Calculated properties

compound, symmetry, system, method, result, measured
Hf2 In1 N1, #194, V(In)⁰ center, r2SCAN, change in total cell magnetization due to one vacancy 0.00 μ_B, -
FePt15Se16, Fmm2, -, r2SCAN, density ρ 10.21 g/cm^3; cohesive energy of the solid 4.43 eV per atom, -
Al4 Os1 Si2 Tb2, #139, -, r2SCAN, average volume per atom 19.0 Å³ per atom, -
HfTaAs, Pnma, -, r2SCAN, net spin moment 0.00 μ_B/atom, -
Ba2Si5N8, Pmn21, interstitial Na, "r2SCAN, against HSE06's band edges", "donor ionisation energy (E_C − E_D) 0.28 eV; min(E_T − E_V, E_C − E_T) for the deepest defect level 0.28 eV", -
MgHgSe2, Pmn21, -, r2SCAN, enthalpy of formation -0.85 eV per atom, -
Os, Fm-3m, (111) surface, r2SCAN, workfunction 5.28 eV, "Os (P63/mmc): work function = 5.93 eV (Richardson value, thermionic emission)"
L10 FePd (101) surface, -, -, r2SCAN, surface energy 1.79 J m-2, -
Cu2 S4 Sn1 Tl2, #72, -, r2SCAN+rVV10, shear modulus 15 GPa; modulus of elasticity 40 GPa, -
Ga2 Mg1 Tb2 (201) surface, #127, -, r2SCAN, surface energy 1.13 J m-2, -
ScTi2N2, C2/m, -, r2SCAN, shear modulus 115 GPa; modulus of elasticity 284 GPa, -
Ga7 Ir2 Sc1, #139, -, r2SCAN, shear modulus 44 GPa; modulus of elasticity 118 GPa, -